Calculated properties

Formula; Case; Theory; Remark; Kinetic barrier from the starting point of the reaction pathway [eV]; Transition-state energy relative to the separated reactants [eV]; Overall Ea (max. rise from any state to a later one, incl. desorption) [eV]
(101)-oriented α-cristobalite SiO2 with 4.9 single surface silanol groups per square nanometer; "etch step (*O)3Zr(OH) + HF(g) + H2O(g) → (*O)3ZrF + H2O(g) + H2O(g) (HF replacing OH, with H2O as the proton's relay; Zr in place of the reacting Si atom), 1.63 nm² slab model"; rev-vdW-DF2//r2SCAN+rVV10; "r2SCAN+rVV10 missed its lab check on barriers; a barrierless path may exist; a higher saddle may lie on the way; the saddle covers only a later part of the step; the saddle may be that of another motion"; 0.54; -1.49; 1.53